Calculated properties

compound	space group	method	result
AgMnCr4S8	F-43m, cubic	r2SCAN	average vibrational frequency of the silver atoms 101 cm⁻¹; average vibrational frequency of the manganese atoms 175 cm⁻¹; average vibrational frequency of the chromium atoms 215 cm⁻¹; average vibrational frequency of the sulfur atoms 260 cm⁻¹
Mn2Ga2Se5	P-3m1, trigonal	r2SCAN+rVV10	⟨ω_ph⟩ 147 cm⁻¹; first-moment Debye temperature 282 K; largest gap in the phonon spectrum 51 cm⁻¹; zero-point vibrational energy (ZPVE) 27.3 meV/atom; constant-volume specific heat (Cv, 298 K) 0.332 kJ/(kg K)
chalcopyrite GaAlN2	-	r2SCAN	average vibrational frequency of the gallium atoms 242 cm⁻¹; average vibrational frequency of the aluminum atoms 440 cm⁻¹; average vibrational frequency of the nitrogen atoms 613 cm⁻¹
KHg2O2I	P6222, hexagonal	r2SCAN+rVV10	average vibrational frequency of the potassium atoms 134 cm⁻¹; average vibrational frequency of the mercury atoms 87 cm⁻¹; average vibrational frequency of the oxygen atoms 418 cm⁻¹; average vibrational frequency of the iodine atoms 58 cm⁻¹
MgTa2O6	Pmn21, orthorhombic	r2SCAN	average vibrational frequency of the magnesium atoms 281 cm⁻¹; average vibrational frequency of the tantalum atoms 178 cm⁻¹; average vibrational frequency of the oxygen atoms 455 cm⁻¹
PbAl2O4	Ama2, orthorhombic	r2SCAN	average vibrational frequency of the lead atoms 80 cm⁻¹; average vibrational frequency of the aluminum atoms 480 cm⁻¹; average vibrational frequency of the oxygen atoms 462 cm⁻¹
Ca3Ce2ZrN6	C2/m, monoclinic	r2SCAN	average vibrational frequency of the calcium atoms 218 cm⁻¹; average vibrational frequency of the cerium atoms 159 cm⁻¹; average vibrational frequency of the zirconium atoms 184 cm⁻¹; average vibrational frequency of the nitrogen atoms 374 cm⁻¹
Co21Ge2B6	Fm-3m, cubic	r2SCAN	average vibrational frequency of the cobalt atoms 220 cm⁻¹; average vibrational frequency of the germanium atoms 156 cm⁻¹; average vibrational frequency of the boron atoms 518 cm⁻¹